Computed values

With DFT-r2SCAN, we obtain for B4EuO12Sc3 (C2/c, No. 15) a b-axis hole effective mass of 2.1 m_0, a valence-band hole effective mass at an angle of 2° to a of 5.8 m_0 and a m* of holes at 2° from the normal to (001) of 11 m_0.
Calculations on C13H17BrClNO2 (P21) with r2SCAN+rVV10 yield an effective mass of holes in the a direction of 26 m_0.